Simulation summary

Calculations on the reaction Si-H* + SiMe3(NMe2) → Si-SiMe3* + HNMe2 (SiMe3(NMe2) = (dimethylamino)trimethylsilane) on α-cristobalite SiO₂(101) slab with 4.9 Si-H terminations per nm² of surface (1.63 nm² cell, gas at 10 Pa) with transition-state theory on HSE06-D3(BJ)//r2SCAN+rVV10 (remark: r2SCAN+rVV10 missed its lab check on sticking probabilities; with estimated vibrations) yield a log10 of the rate constant of the reaction from the adsorbed state in s⁻¹ (250 °C) of -8.7.